Simulation summary

Q: What does r2SCAN+D3(BJ) give for HfZr3Se6Te2 (P3m1) (at 4.5 GPa)?
A: The N(E) within ~0.4 eV of E<sub>F</sub> is 0.200 states/eV per atom.

Q: What does rVV10 give for C<sub>4</sub>H<sub>2</sub>N<sub>2</sub>Te<sub>4</sub> (P2<sub>1</sub>/c) (P = 4.5 GPa)?
A: The N(E) within ~0.4 eV of E<sub>F</sub> is 0.274 states/eV per atom.

Task: estimate the GGA-PBEsol result for Ti6O (P-31c).
Answer: N(E) within ~0.4 eV of E<sub>F</sub> 0.836 states/eV per atom

Task: estimate the r2SCAN+D3(BJ)+SOC result for C<sub>8</sub>H<sub>6</sub>N<sub>2</sub>O<sub>2</sub>Te<sub>4</sub> (P-1) (ε<sub>biax</sub> = -1.5% in the (010) plane).
Answer: N(E) within ~0.4 eV of E<sub>F</sub> 0.087 states/eV per atom

Q: What does r2SCAN+D3(BJ) give for Sr2NiO2Br2 (I4/mmm) (spins alternating (101) planes)?
A: The N(E) within ~0.4 eV of E<sub>F</sub> is 0.194 states/eV per atom and the maximum atom-resolved spin moment is 0.871 μB.

Q: What does HSE06 hybrid DFT give for ZrMo<sub>3</sub>Se<sub>2</sub>Te<sub>6</sub> (P3m1)?
A: The N(E) within ~0.4 eV of E<sub>F</sub> is 0.140 states/eV per atom.

Q: What does DFT-LDA give for Mg<sub>2</sub>Cd<sub>5</sub>ZnO<sub>8</sub> (P4mm)?
A: The N(E) within ~0.4 eV of E<sub>F</sub> is 0.196 states/eV per atom.

Task: estimate the GGA-PBEsol result for Ti<sub>6</sub>Al<sub>3</sub>C<sub>2</sub>N (P6<sub>3</sub>22) (ε<sub>biax</sub> = +1.5% in the (0001) plane).
Answer: N(E) within ~0.4 eV of E<sub>F</sub> 0.383 states/eV per atom, strain energy 5.904 meV per atom and mean biaxial stress (tension positive) 4.971 GPa

Task: estimate the GGA-PBEsol result for Ni4Sn3Sb (Cm).
Answer: N(E) within ~0.4 eV of E<sub>F</sub> 0.469 states/eV per atom and E − E(Pmm2 ordering) -1.661 meV per atom

Task: estimate the OFR2 result for Cd<sub>2</sub>SnGeP<sub>3</sub>As (Pm).
Answer: N(E) within ~0.4 eV of E<sub>F</sub> 0.178 states/eV per atom

Task: estimate the GGA-PBEsol result for IrPdNi4Ge4Si2 (I4mm) (+0.8% biaxial strain in the (100) plane).
Answer: N(E) within ~0.4 eV of E<sub>F</sub> 0.485 states/eV per atom, strain energy 1.411 meV per atom and mean biaxial stress (tension positive) 2.062 GPa

Q: What does mBEEF give for W<sub>2</sub>TiMoTe<sub>8</sub> (P3m1) (-1.6% axial strain in the [1-100] direction)?
A: The N(E) within ~0.4 eV of E<sub>F</sub> is 0.266 states/eV per atom.

Task: estimate the r2SCAN+rVV10 result for Zr5Se6Te4 (P-3m1) (+0.5% biaxial strain in the (0001) plane).
Answer: N(E) within ~0.4 eV of E<sub>F</sub> 0.234 states/eV per atom, strain energy 0.371 meV per atom and mean biaxial stress (tension positive) 0.487 GPa

Task: estimate the HSE06 hybrid DFT result for Mo<sub>16</sub>AgAu (C2/m) (+0.8% axial strain in the [100] direction).
Answer: N(E) within ~0.4 eV of E<sub>F</sub> 0.662 states/eV per atom

Q: What does AM05 give for NbCo<sub>2</sub> (P6<sub>3</sub>/mmc) (-1.5% axial strain in the [0001] direction)?
A: The N(E) within ~0.4 eV of E<sub>F</sub> is 1.441 states/eV per atom, the spin polarization ratio near the Fermi energy is -6.50 % and the maximum atom-resolved spin moment is 0.687 μB.

Q: What does SCAN+rVV10 give for Ta2MoSi2C5 (P3m1)?
A: The N(E) within ~0.4 eV of E<sub>F</sub> is 0.378 states/eV per atom.

Task: estimate the r2SCAN meta-GGA result for W2AuSe4 (Fd-3m) (remark: doubtful: the cells may be in different spin or electronic states, so their differences needn't come from the stated change).
Answer: N(E) within ~0.4 eV of E<sub>F</sub> 0.921 states/eV per atom, Voigt–Reuss–Hill shear modulus 4.75 GPa, Young's modulus E in the Hill approximation 14.05 GPa, C11 116.4 GPa, C12 102.0 GPa and C44 3.58 GPa

Q: What does r2SCAN meta-GGA give for InGa<sub>5</sub>N<sub>5</sub>As (P3m1)?
A: The N(E) within ~0.4 eV of E<sub>F</sub> is 0.093 states/eV per atom.

Q: What does HLE17 give for CaV<sub>4</sub>O<sub>10</sub> (Pmm2) (non-spin-polarized)?
A: The N(E) within ~0.4 eV of E<sub>F</sub> is 0.430 states/eV per atom.

Task: estimate the rSCAN result for fluorite-type bismuth dioxide.
Answer: N(E) within ~0.4 eV of E<sub>F</sub> 0.561 states/eV per atom

Q: What does DFT-LDA give for theta-MnN (I4/mmm)?
A: The N(E) within ~0.4 eV of E<sub>F</sub> is 0.543 states/eV per atom and the maximum atom-resolved spin moment is 2.953 μB.
In the lab, MnN (θ, tetragonally distorted rocksalt, I4/mmm) shows an ordered moment of 3.3 μB (for Mn, 298 K, neutron powder diffraction).

Q: What does rSCAN give for Al<sub>2</sub>Ru (P4/mmm)?
A: The N(E) within ~0.4 eV of E<sub>F</sub> is 0.369 states/eV per atom.

Q: What does TASK give for Nb4SSe6Te (Cm)?
A: The N(E) within ~0.4 eV of E<sub>F</sub> is 0.577 states/eV per atom.

Q: What does AM05 give for W<sub>2</sub>IrRh<sub>3</sub>Al<sub>2</sub> (Amm2)?
A: The N(E) within ~0.4 eV of E<sub>F</sub> is 0.361 states/eV per atom.